DFT results

Formula  Symmetry  System  Functional  Density of states within about 0.4 eV of the Fermi level [states/eV per atom]  Spin polarisation near the Fermi level [%]  Net spin moment of the cell [μB]  Largest spin moment on one atom [μB]
CoPt3Cu2  P3m1  Ir substituting for Pt (next to 3 Co and 9 Pt), 8.33% Ir  optB88-vdW  0.774  -28.91  8.435  1.808